Calculated properties

HSE06 run on tetragonal SrCa5Ge2O2 (space group I4/mmm, #139) (remark: doubtful: the cell and its end members may not have kept one structure) finished: mixing energy relative to Ca3GeO and Sr3GeO in the Pm-3m structure = 14.59 meV/atom